DFT results

Cs2K2Cu3Ag (Pmm2, orthorhombic) by DFT-PBEsol -> density of states within about 0.4 eV of the Fermi energy 0.367 states/eV per atom, highest Γ-point phonon frequency of the simulation cell 244.0 cm⁻¹, ΔH_mix relative to Cs4Cu3Ag (Pmm2) and K4Cu3Ag (Pmm2) 12.86 meV per atom